{"compound": "amorphous HfO2 with 6.7 OH per nm²", "system": "reaction O-H* + Hf(NMe2)4 → O-Hf(NMe2)3* + HNMe2 (Hf(NMe2)4 = tetrakis(dimethylamido)hafnium) at a full inhibitor layer of 1-hexyne (bound by BuCCH + OH* → C6H9* + H2O; 5.0 per nm²), 1.19 nm² cell, gas at 10 Pa", "method": "transition-state theory on HSE06-D3(BJ)//r2SCAN+rVV10", "remark": "not checked against measurements; from a constrained structure, not a true saddle; one patch of a glass that a learned potential made; the final products' energy is unknown; with estimated vibrations", "common logarithm of the net per-site reaction rate in s⁻¹ at 150 °C, competition from other reactions ignored": -65.5, "common logarithm of the net per-site reaction rate in s⁻¹ at 250 °C, competition from other reactions ignored": -54.0, "common logarithm of the net per-site reaction rate in s⁻¹ at 350 °C, competition from other reactions ignored": -46.2}
{"compound": "non-crystalline SiO2 with 4.1 surface OH groups per square nanometer", "system": "HfCl4 adsorbed on a full inhibitor layer of (dimethylamino)dimethyl(octyl)silane (bound by SiMe2(nOct)(NMe2) + H* → SiC10H23* + C2H7N; 2.8 per nm²), less one molecule per cell,, cell footprint 1.45 nm²", "method": "transition-state theory on ωB97M-V//r2SCAN+rVV10", "remark": "not checked against measurements; one patch of a glass that a learned potential made; the reference layer relaxed to a lower form; the slab has a lower form; with estimated vibrations", "molecular desorption activation energy from the local Arrhenius slope at 250 °C [eV]": 1.06, "common logarithm of k_des in s⁻¹ for the molecularly adsorbed species leaving intact at 150 °C": 4.8, "common logarithm of k_des in s⁻¹ for the molecularly adsorbed species leaving intact at 250 °C": 7.3, "common logarithm of k_des in s⁻¹ for the molecularly adsorbed species leaving intact at 350 °C": 8.9}
{"compound": "Ru(0001), with a full layer of H in fcc hollows", "system": "reaction Ru(tmm)(CO)3 → Ru(CO)3* + tmm* (Ru(tmm)(CO)3 = tricarbonyl(trimethylenemethane)ruthenium), 1.01 nm² cell", "method": "optB88-vdW//r2SCAN+rVV10", "remark": "not checked against measurements", "reaction energy from the separated reactants to the adsorbed products [eV]": 0.56}
{"compound": "W (110), bare", "system": "reaction LaCp3 → C15H14La* + H* (by C-H scission; LaCp3 = tris(cyclopentadienyl)lanthanum) at a full inhibitor layer of aniline (bound by aniline → C6H6N* + ½ H2; 2.7 per nm²), 1.48 nm² surface unit cell, gas-phase pressure of 10 Pa", "method": "transition-state theory on optB88-vdW//r2SCAN+rVV10", "remark": "not checked against measurements; an unconfirmed saddle; the inhibitors move aside, over an unknown barrier; with estimated vibrations", "Arrhenius activation energy of the reaction from the adsorbed state at 250 °C [eV]": 1.58, "log10 of the rate constant from the adsorbed state in s⁻¹ at 250 °C": -2.1, "log k_b (base 10, backward reaction, s⁻¹) at 250 °C": 5.9, "log10 of the reactive uptake coefficient at 250 °C": -7.3}
{"compound": "TiN(100) (clean surface)", "system": "reaction NiCp2 → Ni(C5H5)* + C5H5* (NiCp2 = bis(cyclopentadienyl)nickel), 1.16 nm² surface unit cell, gas-phase pressure of 10 Pa", "method": "transition-state theory on optB88-vdW//r2SCAN+rVV10", "remark": "r2SCAN+rVV10 missed its lab check on sticking probabilities; from a constrained structure, not a true saddle; the adsorbed molecule has a nearly broken bond; with estimated vibrations", "common logarithm of the net per-site reaction rate in s⁻¹ at 150 °C, competition from other reactions ignored": 4.3, "common logarithm of the net per-site reaction rate in s⁻¹ at 250 °C, competition from other reactions ignored": 4.2, "common logarithm of the net per-site reaction rate in s⁻¹ at 350 °C, competition from other reactions ignored": 4.2, "common logarithm of the net per-site reaction rate in s⁻¹ at 450 °C, competition from other reactions ignored": 4.2}
{"compound": "Cu (111), bare", "system": "(tert-butylimido)tris(dimethylamido)tantalum adsorbed on a full inhibitor layer of butanethiol (bound by BuSH → C4H9S* + ½ H2; 6.1 per nm²), less one molecule per cell,, cell footprint 1.48 nm²", "method": "rev-vdW-DF2//r2SCAN+rVV10", "remark": "not checked against measurements", "ΔE_ads for the molecularly adsorbed state (negative = stable) [eV]": -0.59}
{"compound": "non-crystalline Si3N4 with 4.3 surface NH2 and 4.3 surface NH per square nanometer", "system": "HfCl4 adsorbed on a full inhibitor layer of pinacolborane (bound by HBpin + H* → BC6H12O2* + H2; 1.7 per nm²), less one molecule per cell,, 1.16 nm² surface unit cell, gas-phase pressure of 10 Pa", "method": "transition-state theory on HSE06-D3(BJ)//r2SCAN+rVV10", "remark": "not checked against measurements; one patch of a glass that a learned potential made; the slab has a lower form; with estimated vibrations", "log₁₀ of the equilibrium fractional surface coverage of the undissociated molecule at 250 °C, reactions excluded": 0.0}